Calculated properties

CsCl-type RuAl, (110) surface plane, d_slab = 8.4 Å / AM05 / near-Fermi-level density of states (DOS, window half-width ≈ 0.2 eV): 0.842 states/eV per atom
trigonal ZrTe2 (#164) / LDA / near-Fermi-level density of states (DOS, window half-width ≈ 0.2 eV): 0.334 states/eV per atom / average Fermi velocity: 5.468 10⁵ m/s
InSb, (100) slab, approximately 8 Å thick / PBEsol / near-Fermi-level density of states (DOS, window half-width ≈ 0.2 eV): 0.467 states/eV per atom
WC-type VN (P-6m2), (11-20) surface, 5.5 Å film / PBE / near-Fermi-level density of states (DOS, window half-width ≈ 0.2 eV): 0.810 states/eV per atom
orthorhombic WMoTe4 (#31), two-dimensional crystal, 2-layer / optB88-vdW / near-Fermi-level density of states (DOS, window half-width ≈ 0.2 eV): 0.223 states/eV per atom
rhombohedral AgTlSe2 (#160) / PBEsol+D3(BJ) / near-Fermi-level density of states (DOS, window half-width ≈ 0.2 eV): 0.287 states/eV per atom / average Fermi velocity: 3.375 10⁵ m/s
L10 NiZn, (110) surface plane, d_slab = 9.4 Å / r2SCAN+rVV10 / near-Fermi-level density of states (DOS, window half-width ≈ 0.2 eV): 0.453 states/eV per atom
orthorhombic ScVSi4 (#22) / PBEsol / near-Fermi-level density of states (DOS, window half-width ≈ 0.2 eV): 0.422 states/eV per atom / G_VRH: 103.9 GPa / aggregate Young's modulus Y (VRH): 250.0 GPa / Poisson's ratio (Voigt–Reuss–Hill average): 0.203 / longitudinal wave speed cL in a polycrystal: 8.252 km s⁻¹ / S-wave velocity of the polycrystalline material: 5.039 km s⁻¹
trigonal Au3In2Ga4 (#164) / PBEsol / near-Fermi-level density of states (DOS, window half-width ≈ 0.2 eV): 0.324 states/eV per atom
orthorhombic Fe5CoNi2 (#35), (010) surface plane, d_slab = 9.6 Å / PBEsol / near-Fermi-level density of states (DOS, window half-width ≈ 0.2 eV): 1.085 states/eV per atom / degree of spin polarisation around EF: -33.76 % / largest local magnetic moment (spin contribution): 2.869 μB
CoNi3Si2 (P21/m), (010) surface, 7.3 Å film / LDA / near-Fermi-level density of states (DOS, window half-width ≈ 0.2 eV): 0.698 states/eV per atom
Co, (110) slab, about 9 Å thick, with nickel in place of the outermost cobalt / PBEsol / near-Fermi-level density of states (DOS, window half-width ≈ 0.2 eV): 1.250 states/eV per atom / degree of spin polarisation around EF: -73.86 % / largest local magnetic moment (spin contribution): 1.666 μB
cubic MnSe2 (#205), (001) surface plane, d_slab = 5.8 Å / r2SCAN (remark: not the ground state; doubtful) / near-Fermi-level density of states (DOS, window half-width ≈ 0.2 eV): 0.278 states/eV per atom / degree of spin polarisation around EF: 28.43 %
hexagonal Hf3As2S3 (#189), (10-10) surface plane, d_slab = 18.6 Å / PBE / near-Fermi-level density of states (DOS, window half-width ≈ 0.2 eV): 0.141 states/eV per atom
trigonal PtSb2 (#164), (10-10) surface plane, d_slab = 10.4 Å / r2SCAN / near-Fermi-level density of states (DOS, window half-width ≈ 0.2 eV): 0.394 states/eV per atom
MnP-type PtSi, (100) surface plane, d_slab = 11.2 Å / vdW-DF-cx / near-Fermi-level density of states (DOS, window half-width ≈ 0.2 eV): 0.273 states/eV per atom
MoPt2-type VPt2 (#71) / rev-vdW-DF2 / near-Fermi-level density of states (DOS, window half-width ≈ 0.2 eV): 0.699 states/eV per atom / average Fermi velocity: 4.592 10⁵ m/s
α-Fe, (111) surface plane, d_slab = 9.8 Å / PBEsol / near-Fermi-level density of states (DOS, window half-width ≈ 0.2 eV): 1.161 states/eV per atom / degree of spin polarisation around EF: 3.69 % / largest local magnetic moment (spin contribution): 2.855 μB
TiMo (Cmme) / PBE / near-Fermi-level density of states (DOS, window half-width ≈ 0.2 eV): 1.361 states/eV per atom
hexagonal RuIr (#187), (11-20) surface plane, d_slab = 5.4 Å / PBEsol / near-Fermi-level density of states (DOS, window half-width ≈ 0.2 eV): 1.578 states/eV per atom
CoAgCu2 (P4/mmm), (110) surface, 3.8 Å film / PBE / near-Fermi-level density of states (DOS, window half-width ≈ 0.2 eV): 0.616 states/eV per atom / degree of spin polarisation around EF: -57.42 % / largest local magnetic moment (spin contribution): 1.801 μB
hcp Mg, (0001) surface plane, d_slab = 12.8 Å / PBEsol (remark: doubtful: the k-mesh, or the interpolation on it, may be too coarse) / near-Fermi-level density of states (DOS, window half-width ≈ 0.2 eV): 0.480 states/eV per atom
B2 CoFe, (110) surface plane, d_slab = 10.0 Å / PBEsol / near-Fermi-level density of states (DOS, window half-width ≈ 0.2 eV): 0.662 states/eV per atom / degree of spin polarisation around EF: -50.45 % / largest local magnetic moment (spin contribution): 2.877 μB
orthorhombic CoNiB2 (#38), (010) surface plane, d_slab = 5.8 Å / LDA / near-Fermi-level density of states (DOS, window half-width ≈ 0.2 eV): 0.695 states/eV per atom
CrB-type SrSi, (001) surface plane, d_slab = 8.1 Å / PBE / near-Fermi-level density of states (DOS, window half-width ≈ 0.2 eV): 0.645 states/eV per atom
orthorhombic Ti3MoCN (#44), (010) surface plane, d_slab = 6.3 Å / PBEsol / near-Fermi-level density of states (DOS, window half-width ≈ 0.2 eV): 0.632 states/eV per atom
SnGe3 (R3m) / PBE / near-Fermi-level density of states (DOS, window half-width ≈ 0.2 eV): 0.076 states/eV per atom
rhombohedral PdNiSi4 (#166) / PBEsol / near-Fermi-level density of states (DOS, window half-width ≈ 0.2 eV): 0.338 states/eV per atom
TaZrN (P4/nmm) / PBEsol / near-Fermi-level density of states (DOS, window half-width ≈ 0.2 eV): 0.681 states/eV per atom
Sc2In (P63/mmc), (11-20) surface, 5.1 Å film / PBEsol / near-Fermi-level density of states (DOS, window half-width ≈ 0.2 eV): 1.928 states/eV per atom
β-MoB2 / PBE+rVV10L / near-Fermi-level density of states (DOS, window half-width ≈ 0.2 eV): 0.318 states/eV per atom
CoAl, (110) slab, about 10 Å thick, with titanium in place of the outermost aluminum / PBEsol / near-Fermi-level density of states (DOS, window half-width ≈ 0.2 eV): 0.975 states/eV per atom